DFT results

melt-quenched amorphous InGaZnO4 (quench rate 3 K/ps), Zn atom (with a share of the trapped electrons; neighbours O at 1.95, 1.96 and 2.10 Å; nearest metal In at 2.49 Å; 3.08 Å from the defect) at interstitial H (charge -1; as a hydroxyl; nearest metals Ga at 2.3 Å, Zn at 2.5 Å, Zn at 2.6 Å, In at 3.0 Å and Zn at 3.1 Å)
functional: HSE06 ΔSCF on r2SCAN geometries
remark: not checked against measurements; a learned potential made the glass; it may ionize in a larger cell; metals trap two of the electrons, and in HSE06 such forms are almost never as stable as charge +1; without the cell's charged background, about 0.2 eV higher per unit of positive charge
core-level Zn 2p binding-energy shift (relative to its element's mean in the defect-free film): -0.12 eV

α-quartz SiO2 (P3_221), Cu_Si, charge -1, spin 1, about C2 symmetry, nucleus: Si with 4 O at 1.60 to 1.62 Å, 5.91 Å from the atom with the most spin, mean of 2 alike
functional: HSE06
remark: the isotropic part lacks core polarization
isotropic ²⁹Si hyperfine coupling a: -0.66 MHz
axial ²⁹Si hyperfine coupling b (A∥ = a + 2b): -0.15 MHz

monoclinic HfO2 (P21/c), Tc on Hf's site, in its lowest form at each charge
functional: HSE06
remark: not checked against measurements
relaxation volume (charge -1, Fermi level at the valence band top): 0.9 Å³
relaxation volume (charge -1, Fermi level at the conduction band bottom): 0.8 Å³